First-principles data

At the r2SCAN+rVV10//rev-vdW-DF2 level, Ru adatom overlayer on Al/Ru-terminated RuAl(110) (1.01 nm² cell) (remark: not checked against measurements; lies above a mixture of thinner and denser layers in rev-vdW-DF2; the slab's lower magnetic state isn't used) shows an average formation energy per adsorbate at a coverage of 9.9 nm⁻², relative to bulk Ru of 0.82 eV, an average formation energy per adsorbate at a coverage of 11.8 nm⁻², relative to bulk Ru of 0.68 eV and an average formation energy per adsorbate at a coverage of 13.8 nm⁻², relative to bulk Ru of 0.62 eV.
At the DD-PBE0 on HSE06 geometries level, Ge-site Cu in argutite (GeO2) (charge -2, spin 1/2, about C2h symmetry, nucleus: Cu with 6 O at 1.95 to 2.05 Å, part of the defect and with the most spin) (remark: transition-metal guests' couplings missed their lab check; much of the isotropic part may be the PAW potential's error; the orbital term is left out, and may be large) shows a copper-63 isotropic hyperfine parameter of -243 MHz.
According to r2SCAN molecular dynamics, the recoil ejection of AlF from the surface of clean Al(110) surface after addition of 13.3 F/nm² (kick along the outward normal to the group AlF as a whole with ligands that it shared with its neighbours, which has 1 Al-Al, 5 Al-F and 1 F-Al bonds to the surface and whose Al lies 2.37 Å below the highest atom, 0.90 nm² cell at 0 K, one trajectory after a recoil of 12.36 eV) has a magnetic moment summed over the atomic spheres of the AlF at 103 fs of 0.00 μB and a magnetic moment summed over the atomic spheres of the AlF at 129.15 fs of 0.00 μB.
At the DFT (r2SCAN) level, a vacant Zn site paired with Zn-site Li in zinc-blende ZnSe (F-43m, No. 216) (charge -1, Cs symmetry, local vibrational mode: the highest of 2) shows a harmonic isotope shift for ⁷Li → ⁶Li substitution at the defect Li site of 31.5 1/cm.
At the HSE06 on r2SCAN geometries level, an O atom (bonded to 2 Ga and 1 Zn; 3.07 Å from the defect) at an O vacancy (charge 0; the missing O was bonded to 2 Ga and 1 Zn; nearest metals Ga at 1.2 Å, Ga at 1.7 Å, Zn at 2.7 Å, Ga at 3.1 Å and Zn at 3.3 Å) in amorphous Ga-Zn-O with Ga:Zn = 1:1 (remark: such values missed their lab check; a learned potential made the glass) shows a ¹⁷O quadrupole coupling C_Q (eQV_zz/h) of 4.97 MHz.
According to r2SCAN on HSE06 geometries, Ga-site Sn paired with Ga-site Fe in wurtzite GaN (P6_3mc, No. 186) (charge +1, spin 5/2, about Cs symmetry, nucleus: Sn with 4 N at 2.03 to 2.04 Å, part of the defect, 3.24 Å from the atom with the most spin) has a local spin population from Voronoi analysis of 0.009 electrons.
At the optB88-vdW//rev-vdW-DF2 level, cleavage of Si3H8* into SiH3SiHSiH3* + H* on a TaSi2(10-12) slab terminated by Si and pre-covered by 7.9 CH3O per nm² (1.53 nm² cell) (remark: the same calculation in rev-vdW-DF2 missed its lab check on clean surfaces' barriers; the surface itself rearranges; the layer rearranges into a lower form than its reference; an adsorbed state may be short-lived; it may split as it lands; the layer has a lower arrangement that the search missed; counts from the reactant's rearranged layer; the top may be too high, as its layer is in a higher form than the reactant's; the search may have missed a lower arrangement of the layer; may include a further rebuilding of the surface; getting through the layer probably has a higher barrier; only an estimate, as no saddle converged; further bonds break past the saddle) shows an activation energy (Ea) relative to the adsorbed reactant state of 1.81 eV.
According to B2GP-PLYP-D3(BJ)//ωB97X-D3(BJ), electron-attachment-induced NH3 loss from gas-phase Cr(CO)5(NH3) giving Cr(CO)5⁻ (remark: not checked against measurements; spin-contaminated) has a thermochemical reaction threshold ΔE(0 K) of -0.38 eV.
According to DD-RSH-CAM, Pt on Ga's site in GaAl3P4 (P-43m) (an ordered alloy) has a no-phonon line energy for hole trapping by the defect in charge state -1 of 1.38 eV, a reorganization energy for hole capture by the q = -1 defect of 0.28 eV, a mean phonon energy ħω for hole capture at q = -1 of 35 meV, a lower bound on the HR factor for hole capture at charge -1 of 7.9, a classical nonradiative hole-trapping barrier (defect charge -1 before capture) of 1.11 eV and a free-to-bound emission peak (radiative hole capture, initial q = -1) of 1.11 eV.
According to RPBE, silicon segregated at the Cu(001)∥TiN(001) coincidence interface (one solute atom per 0.83 nm², matched at 13:9 surface cells, rotated by 33.7°, TiN strained by 1.5% and 1.5%) (remark: not checked against measurements; an idealized interface, with no sites tried inside the TiN) has a solute binding energy at the most stable site relative to a substitutional site in bulk Cu, negative if bound of -0.34 eV.
At the DFT (r2SCAN) level, Al-site Mn in rhombohedral LaAlO3 (R-3c, No. 167) (in its lowest form at each charge) (remark: rough, as the host's stress is far from linear; the supercell may bias an open shell's anisotropy; not checked against measurements) shows a lowest principal value of the elastic dipole tensor for q = +1, EF = E_VBM (positive = expansive) of 1.0 eV, an intermediate principal value of the elastic dipole tensor (positive = expansive) for charge state +1, Fermi level at the VBM of 1.5 eV and a highest elastic dipole principal value for the defect with charge +1, Fermi level at the top of the valence band (expansion positive) of 1.5 eV.
According to PBEsol ΔSCF on r2SCAN+rVV10 geometries, a surface Pt atom (bonded to H and 9 Pt, and to Si of the adsorbate; 0.2 Å above the adsorbate-free surface's top heavy atom) beside reacted SiH2I2 (split into SiH (on Pt), H (on Pt) and 2 × I (on Pt)) on bare Pt(111) (coverage 0.94 per nm²) (remark: its lab check passed, but had no case like this; other products may be lower) has a Pt 4f7/2 core-level binding energy relative to EF (calibrated against one experimental peak) of 71.59 eV and a binding energy offset of the platinum 4f7/2 photoemission peak from the substrate's own peak of 0.53 eV.